DFT results

- GdNi2Sn (Fm-3m), (111) surface: DFT (r2SCAN) surface energy 1.16 J/m²
- Hg₃Li (0001) surface (P6₃/mmc): DFT (PBEsol) surface energy 0.49 J/m²
- ordered InSe₀.₅S₀.₅ (101̄4) surface (P3m1): r²SCAN+rVV10 (remark: perhaps lowered by a distortion) surface energy 0.25 J/m²
- CdAg₂SiTe₃S (001) surface (Cm): DFT (r2SCAN) (remark: may be polar) surface energy 0.62 J/m²